First-principles data

Compound & Space group & Case & Method & Remark & Result \\
\hline
wurtzite GaN with Ca on 33.3% of the cation sites and Nb on 16.7% of the cation sites & - & stress-free, one quasi-random Ga24Ca16Nb8N48 cell & LDA & not checked against measurements & lattice constant a 3.415 Å; lattice constant c 5.215 Å \\
third transition state in the aqueous cleavage of the Ge-Si bond of GeH(SiH3)F-SiH3 (a cluster model of SiGe) by water & - & 3 further explicit waters, in pure water, associative path; at this point: 2 H transfers & B3LYP-D4/C-PCM & - & Ge-Si distance (bond to the leaving group) 4.125 Å; magnitude of the imaginary frequency 1054 cm-1 \\
gas-phase abstraction Ru(EtCp)(dmpd) + CH3 → Ru(cyclo[C(CHCH3)CHCHCHCH])(dmpd) + CH4 & - & dmpd: 2,4-dimethylpentadienyl & ωB97X-D3(BJ) & - & activation entropy at 298 K and 1 bar (from separated reactants, doublet path) -143.0 J/(mol K); zero-point contribution to the activation enthalpy (from separated reactants, doublet path) -3.2 kJ/mol \\
HfO2:Ga (Pca2₁, 18.8% cation-site substitution, 4.69% of O sites vacant for charge balance) & - & unstressed, one Hf26Ga6O61 SQS, uniform polarization inversion, SA-type oxygen displacement across the cation planes, Pbcm structure on the path & HSE06 on r²SCAN+rVV10 geometries & - & calculated band gap (at the transition state) 4.93 eV \\
W on Ga's site near the interface of amorphous HfO2 on amorphous InGa3Zn2O8 & - & 1.5 Å into the amorphous InGa3Zn2O8 from interface 1 & HSE06 & one site in one model; one charge is only metastable; includes a wider rearrangement of the stack; this method missed its lab check & transition level above valence band of amorphous InGa3Zn2O8 (+2/+1) 4.20 eV; transition level above valence band of amorphous InGa3Zn2O8 (+2/0) 4.00 eV \\
gaseous CH2CHCHCH2 & - & 10 Pa mixed with 100 Pa of N2 & unimolecular rate theory on CCSD(T)//PBE0-D3(BJ) & the same calculation in ωB97M-V missed its lab check on main-group rates; faster routes may be missing & log10 of an upper bound on the total one-step unimolecular decomposition rate in s⁻¹ (100 °C) -41.9; log10 of an upper bound on the total one-step unimolecular decomposition rate in s⁻¹ (200 °C) -29.3; log10 of an upper bound on the total one-step unimolecular decomposition rate in s⁻¹ (300 °C) -21.1; log10 of an upper bound on the total one-step unimolecular decomposition rate in s⁻¹ (400 °C) -15.3 \\
zinc indium gallium oxide (ZnInGaO4) & R3m & phosphorus in an interstitial position, best-case growth conditions for incorporation, μ_P = -1.35 eV with the elemental standard state as zero & r²SCAN with HSE06 band edges & a lower state may be missing; an unsure finite-size correction; not checked against measurements & formation energy with Fermi level at valence band top (charge +3) -3.78 eV \\
aluminum arsenide (AlAs) & - & tin substituting for aluminum & r²SCAN with HSE06 band edges & a further charge may be stable; this method missed its lab check & highest stable charge 1 e; lowest stable charge 0.00 e \\
amorphous HfO2 film surface with an areal OH density of 6.7/nm² & - & reaction O-H* + RuO4 → O-RuO3(OH)*, in-plane cell area 1.19 nm² & optB88-vdW//r²SCAN+rVV10 & r2SCAN+rVV10 missed its lab check on barriers; a structure isn't fully relaxed; one patch of a glass that a learned potential made & activation barrier (from the adsorbed state) 1.41 eV \\
clean Cu(111) surface & - & surface Cu atom (bonded to 9 Cu, and to Si and I of the adsorbate; 0.1 Å above the adsorbate-free surface's top heavy atom; one of 2 alike) beside intact adsorbed SiH2I2, 1.14 nm⁻² coverage & r²SCAN+rVV10 & partly dissociated, with a bond stretched by over 18%; at best metastable, as a reacted form is lower & shortest bond length Cu-Cu 2.45 Å; longest bond length Cu-Cu 2.58 Å; bond length Cu-Si (to the adsorbate) 2.37 Å; bond length Cu-I (to the adsorbate) 2.94 Å \\
bare α-Al2O3(0001) slab & - & ordered monolayer of the thiol C11H24S (R-SH → RS* + H*, R = undecyl, H* on a surface anion) & BEEF-vdW on rev-vdW-DF2 geometries & this kind of calculation missed its lab check & packing density with the lowest energy per molecule (out of 2.56, 3.41 and 5.11) 3.41 molecules/nm² \\
HCl adsorbed on hydroxylated MgO(111), with 13.1 bridging OH per nm² & - & coverage 1.09 per nm², reacted: split into Cl (unbound) and H (on O), 1 Cl-H bond opened & rev-vdW-DF2//r²SCAN+rVV10 & not checked against measurements; other products may be lower & reactive adsorption energy from the gas (negative if exothermic) -1.04 eV \\
clean TiN(100) surface & - & Cl atom (bonded to Ti of the surface) of reacted SiH2Cl2 (split into ClH2Si (on Ti) and Cl (on Ti)), 0.86 nm⁻² coverage & RPBE ΔSCF on r²SCAN+rVV10 geometries & not checked against measurements; other products may be lower & core-level Cl 2p3/2 binding-energy shift (relative to Cl bonded to Si in gaseous SiH2Cl2, after adding the adsorbate-free surface's work function) -5.77 eV \\
2H-WSe2 & - & magnesium in an interstitial position, best-case growth conditions for incorporation, μ_Mg = -2.03 eV with the elemental standard state as zero & r²SCAN+rVV10 with HSE06 band edges & a lower state may be missing; not checked against measurements & formation energy with Fermi level at valence band top (charge +2) 1.33 eV; formation energy with Fermi level at valence band top (charge +1) 2.53 eV; formation energy with Fermi level at valence band top (charge 0) 3.94 eV; formation energy with Fermi level in mid gap 2.83 eV \\
amorphous Ga-Zn oxide (Ga:Zn = 1:5) & - & O atom (bonded to 1 Ga and 2 Zn; 3.76 Å from the defect) at interstitial H (charge -1; as H on metal; nearest metals Zn at 1.6 Å, Zn at 1.7 Å, Zn at 3.2 Å, Zn at 3.2 Å and Zn at 3.2 Å) & LAK on r²SCAN geometries & such values missed their lab check; a learned potential made the glass; usually not the lowest form at this charge & quadrupole coupling C_Q of ¹⁷O 4.34 MHz \\
second transition state in the aqueous cleavage of the Ge-Ge bond of GeH(GeH3)(SiH3)-GeH3 (a cluster model of SiGe) by F⁻ & - & 3 further explicit waters, etchant at 1 mol/L, direct path with no adduct; at this point: Ge-O forms and H transfer & ωB97M-V/SMD//B3LYP-D4 & - & intrinsic atomic orbital charge on the central Ge 0.54 e; intrinsic atomic orbital charge on the leaving Ge -0.11 e; Ge-O Wiberg bond order (forming bond) 0.36 \\
amorphous Si3N4 with 4.3 NH2 and 4.3 NH per 100 Å² of surface & - & tricarbonyl(trimethylenemethane)ruthenium adsorbed on a full inhibitor layer of 1,2,4-triazole (bound by triazole + NH2* → C2H2N3* + NH3; 3.4 per nm²), less one molecule per cell,, in-plane cell area 1.16 nm² & r²SCAN+rVV10 & one patch of a glass that a learned potential made; the slab has a lower form & shortest distance from the molecule's H to an inhibitor's N 2.50 Å; height of the precursor's Ru above the undisturbed layer's top heavy atom 0.9 Å; net Bader charge of the adsorbed molecule -0.01 e \\
the gas-phase dissociation Nb(NtBu)Br2 → Nb(NtBu)Br + Br & - & - & ωB97M-V//ωB97X-D3(BJ) & not checked against measurements & bond dissociation energy at 0 K 4.23 eV \\
Al & Fm-3m & cleavage along a (111) plane doped with P at Al sites, 3.63 P atoms/nm² (1 per 4 primitive surface cells), charge-neutral supercell, cleaved between atomic layers 2.30 Å apart & r2SCAN & - & traction (at a rigid opening of 2.2 Å) 2.36 GPa \\
nonpolar orthorhombic Pbcn polymorph of HfO2 at an Cd cation fraction of 9.38% and a compensating O-vacancy site fraction of 4.69% & - & stress-free, Hf29Cd3O61 SQS supercell, one configuration & HSE06 on r²SCAN+rVV10 geometries & not checked against measurements & calculated band gap (counting any defect levels) 4.46 eV \\
the reaction Ti(CH3C(CH3)O)* → Ti* + CH3C(CH3)O* on Si-terminated C54-TiSi2(111) & - & - & rev-vdW-DF2 & this method missed its lab check; the barrier may be too low, as DFT didn't follow the whole path & activation barrier from the adsorbed reactant 1.49 eV \\
bare Ru(0001) surface & - & ordered monolayer of the carboxylic acid C12H24O2 (R-COOH → RCOO* + ½ H2, R = undecyl), areal density 4.54 nm⁻², 2-molecule supercell & rev-vdW-DF2 & this kind of calculation missed its lab check; such tilts were far too large & mean tilt of the tails from the surface normal 40 degrees \\
amorphous SiO2 with 4.1 OH per nm² & - & reaction O-H* + O-MoOCl3* → (O)2MoOCl2* + HCl (later ligand exchange; following O-H* + MoOCl4 → O-MoOCl3* + HCl; the grafted Mo is bonded to one O and one OH of the surface), 1.45 nm² cell & transition-state theory on ωB97M-V//r²SCAN+rVV10 & r2SCAN+rVV10 missed its lab check on barriers; one patch of a glass that a learned potential made & log10 of the rate constant of crossing the barrier in s⁻¹ (100 °C) -2.8; log10 of the rate constant of crossing the barrier in s⁻¹ (200 °C) 0.4; log10 of the rate constant of crossing the barrier in s⁻¹ (300 °C) 2.5; log10 of the rate constant of crossing the barrier in s⁻¹ (400 °C) 4.0 \\
YSi2 & P6/mmm & r2SCAN structure & HSE06 & the lattice has imaginary phonons at 295 K in one or more functionals & ballistic conductance per area (across the (0001) plane) 0.678 ×10¹⁵ S/m²; ballistic conductance per area (across the (10-10) plane) 1.03 ×10¹⁵ S/m²; ballistic conductance per area (across the (11-20) plane) 1.05 ×10¹⁵ S/m²; ballistic conductance per area (across the (10-11) plane) 0.908 ×10¹⁵ S/m² \\